Computed values

Formula & Space group & Method & Remark & Heat of formation [eV per atom] \\
\hline
Ag$_2$GeMoN$_4$ & I$\bar{4}$, #82 & r²SCAN & doubtful: two programs disagree under PBEsol & 0.1 \\
Ba$_3$GeSn$_2$O$_9$ & P$\bar{3}$m1, #164 & r²SCAN & - & -2.4 \\
GaRh$_6$Mo & P4/mmm, #123 & SevenNet-l3i5 (machine-learned potential) & - & -0.3 \\
BaSnF6 & Fm-3m & revTPSS & - & -3.1 \\
Nb$_2$ZrC$_2$ & Immm, #71 & MS1 & - & -0.7 \\
CsTe & Pbam, #55 & PET-OMAD-S (machine-learned potential) & - & -0.9 \\
ordered TaGe$_{0.5}$Si$_{1.5}$ & Cm, #8 & TM & doubtful: it includes the strain energy of another functional's geometry & -0.5 \\
CuMo$_2$ & I4/mmm, #139 & r²SCAN & - & 0.3 \\
Cu$_6$ZnMg$_2$Ba$_3$ & C2/m, #12 & HSE06 & doubtful: it includes the strain energy of another functional's geometry & -0.1 \\
Pt$_2$Zr$_4$CN & P$\bar{3}$m1, #164 & HSE06 & - & -1.1 \\
GaInBSb$_3$ & Cc, #9 & r²SCAN & - & 0.0 \\
FeRh$_2$Hf & P4/mmm, #123 & r²SCAN & not the ground state & -0.6 \\
Zn$_3$CdMg$_2$Te$_6$ & P3m1, #156 & PBEsol+D3 & - & -0.5 \\
PtNiCuAl3 & Amm2 & MACE-MPA-0 (machine-learned potential) & - & -0.5 \\
InAg$_2$Sc & Fm$\bar{3}$m, #225 & LDA+SOC & doubtful: it includes the strain energy of another functional's geometry & -0.4 \\
MgCaAsI & R$\bar{3}$m, #166 & mBEEF & doubtful: it includes the strain energy of another functional's geometry & -1.4 \\
GeHf$_3$C$_3$Sn & Pmm2, #25 & LDA & doubtful: it includes the strain energy of another functional's geometry & 0.0 \\
CuNiZrSi$_2$ & I$\bar{4}$m2, #119 & PBEsol & - & -0.7 \\
Rb2Li2TeSe & Imma & mBEEF & - & -1.3 \\
FeLaRa$_2$O$_6$ & Fm$\bar{3}$m, #225 & PBEsol & not the ground state & -2.4 \\
Al$_2$Ti$_5$ & C2/m, #12 & LDA & - & -0.3 \\
AlBa$_3$O & Pm$\bar{3}$m, #221 & HSE06 & doubtful: it includes the strain energy of another functional's geometry & -1.1 \\
BeRb$_2$O$_2$ & Ibam, #72 & r²SCAN & - & -1.9 \\
SnMgPb$_2$S$_4$ & Pmm2, #25 & r²SCAN & - & -0.8 \\